{"formula": "monolayer PtS2 on a polar monolayer of CuBiP2S6", "case": "√3×√3 on 1×1 cells, rotated by 30°, the polar layer strained to fit, the polar layer's dipole towards PtS2, which lies on its side with the Cu", "xc": "rev-vdW-DF2", "remark": "not checked against measurements", "theoretical band-gap energy [eV]": 1.30}
{"formula": "α-quartz SiO2(0001) with 9.7 F per nm²", "case": "etch step (*O)SiF3 + F(g) → *O• + SiF4(g) (F• breaking the last Si-O back bond, from the Si side; once the site has reacted with 1 HF), 1.44 nm² cell", "xc": "HSE06-D3(BJ)//r2SCAN+rVV10 with a ωB97M-V cluster correction", "remark": "not checked against measurements", "adsorption energy of the reactant in the initial state, negative when bound [eV]": -0.02, "reaction energy from the separated reactants to the separated products [eV]": -0.49, "reaction energy from the separated reactants to the adsorbed products, before desorption [eV]": -0.90, "desorption energy of the product molecule [eV]": 0.40}